DFT results

Crystal & Theory & Remark & ΔE$_{ads}$ from the free atom (negative = exothermic) [eV] \\
\hline
a single Mo adatom on one layer of pseudomorphic Ru on Ta(110) & DFT-PBEsol & the same calculation in r2SCAN+rVV10 missed its lab check on metal adatoms; the adatom is metastable, as it's lower once it enters or rearranges the surface; the clean slab's structure differs between functionals; the added element's arrangement is assumed & -6.520 \\
a single Al adatom on Ir(111) & DFT-PBEsol & the same calculation in r2SCAN+rVV10 missed its lab check on metal adatoms & -4.709 \\
single adatom of Mo on Cu(111) with one quarter of its top-layer sites taken by Ta & DFT-PBEsol & the same calculation in r2SCAN+rVV10 missed its lab check on metal adatoms; the adatom is metastable, as it's lower once it enters or rearranges the surface; the adatom is partly embedded, or the surface buckles under it; functionals disagree on its spin; the added element's arrangement is assumed & -4.407 \\
a single C adatom on Pd(111) & RPBE & not checked against measurements; the program warned about an electronic state; the slab's magnetism may be an artefact & -6.661 \\